CH2CH* → CH2* + CH* on Si-terminated tetragonal WSi2(112) by rev-vdW-DF2 (remark: not checked against measurements; the surface itself rearranges) -> reaction energy E_rxn, non-interacting separate adsorbates -0.34 eV
arsenic dangling bond with two Ga back-bond neighbors near the interface between Al2O3 and As-terminated GaAs(001), 0.7 Å into the GaAs from interface 1, the upper As-terminated (001) face of GaAs against Al2O3, total charge +1, reaction: As-H + H on an anion → bare As + H2 by DFT-r2SCAN (remark: one path at one site in one model; the bonds that change differ from those named; not checked against measurements) -> EIS relative to isolated DB⁰ + H2(g) + h⁺ at the GaAs VBM 1.33 eV, energy of the transition structure minus the summed energies of a lone neutral dangling bond, a gas-phase H2 molecule and a hole at the GaAs VB maximum 1.47 eV, final-state energy relative to the isolated neutral dangling bond, gas-phase H2 and a hole at the GaAs VBM -0.66 eV
TaN (tantalum mononitride) in No. 187, WC-type phase, stretched in the [0001] direction under uniaxial stress conditions by DFT-r2SCAN (remark: this method missed its lab check; in r2SCAN an instability sets in before the peak) -> ideal tensile strength (first maximum of the true stress) 121.0 GPa, ideal strength to Young's modulus ratio 0.149
gas-phase reaction GeMe3(NHMe) → GeHMe3 + HN=CH2 by transition-state theory on PBE0-D3(BJ) (remark: not checked against measurements) -> base-10 logarithm of the high-pressure limiting rate constant (in s⁻¹) at 200 °C -21.7, base-10 logarithm of the high-pressure limiting rate constant (in s⁻¹) at 300 °C -15.7, base-10 logarithm of the high-pressure limiting rate constant (in s⁻¹) at 400 °C -11.4
pristine molybdenum (110) substrate, N atom (in C2H6N; bonded to 2 C, and to 2 Mo of the surface) of the adsorbed product of the step SiMe3* → SiMe2* + Me* (earlier: SiMe3(NMe2) dissociates at its bond to NMe2), surface coverage 0.89 nm⁻² by RPBE ΔSCF on r²SCAN+rVV10 geometries (remark: not checked against measurements; the product may have lower forms) -> N 1s BE shift from N attached to 2 C and one Si in TMSDMA vapor, after addition of the adsorbate-free substrate's work function -0.75 eV
HCl adsorbed on bare β-Ga2O3(010), coverage 0.73 per nm², intact by RPA+rSE@PBEsol//r²SCAN+rVV10 (remark: not checked against measurements; the surface is metastable, as it has a lower form; at best metastable, as a reacted form is lower in r2SCAN+rVV10) -> Ead (negative values indicate attraction to the surface) -0.34 eV
OH-terminated a-MoO3 (4.1 OH/nm²) as a model for molybdenum native oxide, reaction O-H* + butanal → O-(butanal·H)*, lateral cell area: 1.46 nm² by rev-vdW-DF2//r²SCAN+rVV10 (remark: not checked against measurements; one patch of a glass that a learned potential made) -> reaction energy from the separated reactants to the adsorbed products, with the surface annealed -1.06 eV
bare monoclinic ZrO2(-111), Cl atom (bonded to Zr of the surface) of reacted HCl (split into Cl (on Zr) and H (on O)), coverage 0.75 per nm² by PBEsol ΔSCF on r²SCAN+rVV10 geometries (remark: not checked against measurements; other products may be lower) -> Cl 2p3/2 binding energy minus that of Cl bonded to H in gaseous HCl -4.08 eV
H + Sn system (two neutral atoms in free space), collision treated classically, repulsive wall only, lowest state found, as a function of relative translational energy by scalar-relativistic PBE0 (remark: not checked against measurements) -> momentum-transfer cross section at 100 eV 1.14 Å², momentum-transfer cross section at 300 eV 0.539 Å², momentum-transfer cross section at 1000 eV 0.200 Å², momentum-transfer cross section at 3000 eV 0.0640 Å²
wurtzite Al0.67Sc0.33N alloyed with Zn and Ti at 4.17% and 4.17% of the cation sites, respectively, cell relaxed to zero stress, single Al28Sc16Ti2Zn2N48 SQS, all units switched together via the layered hexagonal phase by DFT-PBEsol (remark: the same calculation in r2SCAN+rVV10 missed its lab check; probably an upper bound; real films switch at far lower fields) -> Ec,int from the path's maximum slope, forward direction 6.2 MV/cm, intrinsic coercive field for backward switching, from the steepest slope of the energy path 5.5 MV/cm
amorphous InGaZnO_x (In/Ga/Zn molar ratio 4/2/3), hydroxyl's O at interstitial H (charge -1; with two electrons trapped on metals) by LAK on r²SCAN geometries (remark: such values missed their lab check; a learned potential made the glass; most sites may ionize in a larger cell; some sites include a lasting rearrangement of the glass; most sites are probably less stable than at charge +1) -> 5-site mean of the magnitude of C_Q = eQV_zz/h for O-17 bound to 2 In and 1 Zn 5.41 MHz, size of the quadrupole coupling C_Q of ¹⁷O (mean over the 3 sites where it's bonded to 3 In) 5.43 MHz, 4-site mean of the magnitude of C_Q = eQV_zz/h for O-17 bound to 1 In and 2 Zn 5.59 MHz
exit-channel complex of the gas-phase RhCl(PF3)2 + SiH3 → Rh(PF3)2 + SiH3Cl abstraction, multiplicity = 2 by PBE0-D3(BJ)//ωB97X-D3(BJ) (remark: not checked against measurements) -> enthalpy relative to the separated reactants at 298 K -179.8 kJ mol⁻¹
amorphous HfO2 between TiN(001) electrodes with 5.2 more O per nm², O atom (bonded to 1 Ti at 1.89 Å and 2 Hf at 2.06 to 2.26 Å; 1.9 Å into the amorphous HfO2 from the electrode's outer plane) in a stack by r²SCAN ΔSCF (remark: atoms' shifts narrowly missed their lab check; one small model of the interface; the stack has a lower, rebuilt form; the oxide's binding energies are probably too high) -> O 1s BE (vs. EF, calibrated to one measured line) 530.09 eV
alpha-quartz SiO2 in P3221, B on Si's site next to interstitial Na, charge 0, C1 symmetry, local vibrational mode: the highest of 3, mostly of atoms other than the defect's B, in a phonon gap by HSE06 at r²SCAN's lattice (remark: its lab check passed, but had no case like this) -> mode frequency (harmonic) 1003 cm-1
Co1 P1 Zr1 in No. 62, DFT-r2SCAN optimised structure, b0 < a0 < c0 by r²SCAN + SOC -> average carrier speed at the Fermi level 2.45 ×10⁵ m/s
Co(CH2CCH2)(CO)3 on Co(0001) by optB88-vdW//rev-vdW-DF2 (remark: the same calculation in rev-vdW-DF2 missed its lab check) -> energy of formation from Co(s), CH4(g), H2O(g) and H2(g) 6.63 eV